Simulation summary

compound; symmetry; case; functional; remark; result
α-Ti; P63/mmc; -2.4% biaxial strain in the (0001) plane; EAM (force field); without LO-TO splitting; highest zone-center phonon frequency 289 cm-1
Ge3C; Cm, monoclinic; -; DFT-PBE; -; volume 17.7 Å³/atom
ZrHf2S4Se2; P3m1; +1% biaxial strain in the (0001) plane, other dimensions held; PBE+D3(BJ); -; "hole mass (harmonic mean over directions) 0.315 m_e; energy relative to the unstrained cell 1.995 meV/atom; mean in-plane stress, positive in tension 1.546 GPa"
titanium ruthenium oxide (TiRuO3); R3c, rhombohedral; at 2.5 GPa; DFT-PBEsol; -; volume 9.9 Å³/atom